r²SCAN+rVV10 (with PBE's spin-orbit coupling added) predicts that germanium selenide (Cmcm) (gap: own, wavelength: 589, thickness: 500) has a computed E_g^dir − E_g (with SOC) of 0.37 eV.
HSE06 (with PBE's spin-orbit coupling added) gives Br2H2IRb (Cm) (gap: HSE06, wavelength: 589, thickness: 500) a computed E_g^dir − E_g (with SOC) of 0.00 eV.
HSE06 (with PBE's spin-orbit coupling added) predicts that Cs2BiReO6 (R3m) (gap: HSE06, wavelength: 589, thickness: 500) has a computed E_g^dir − E_g (with SOC) of 0.11 eV.
HSE06 (with PBE's spin-orbit coupling added) gives pyrite-type platinum diarsenide (gap: HSE06, wavelength: 589, thickness: 500) a computed E_g^dir − E_g (with SOC) of 0.73 eV.
HSE06 (with PBE's spin-orbit coupling added) gives AgAs2NaS4 (P1) (gap: HSE06, wavelength: 589, thickness: 500) a computed E_g^dir − E_g (with SOC) of 0.08 eV.
HSE06 (with PBE's spin-orbit coupling added) gives Bi3ClO2S2 (P4/nmm) (gap: HSE06, wavelength: 589, thickness: 500) a computed E_g^dir − E_g (with SOC) of 0.00 eV.